Computed values

transition-state theory on optB88-vdW//r2SCAN+rVV10 (no better than guessing on published processes) predicts that the initial uptake of tricarbonyl(trimethylenemethane)ruthenium after the inhibitor butylphosphonic acid (100 Pa; a layer with a one-molecule gap in each cell wherever it stays) on TiN(111) with a full O layer on the sites of the next N layer and one third of the O terminated by H, versus amorphous SiO2 (4.1 OH/nm²) (precursor at 10 Pa) (remark: r2SCAN+rVV10 missed its lab check on sticking probabilities; first steps on ideal surfaces, not a film's selectivity; one patch of a glass that a learned potential made; the limits are for a further step that takes 1 s or no time; the reference surface relaxed to a lower form; the slab has a lower form; this approach missed its lab check on selectivity; uptake on SiO2 may be too high; uptake on oxidised TiN is rough) has a lower limit of log10(uptake rate on oxidized TiN / uptake rate on SiO2) at 350 °C of -0.2 and a log10(rox-TiN/r_SiO2) upper bound (350 °C) of 1.7.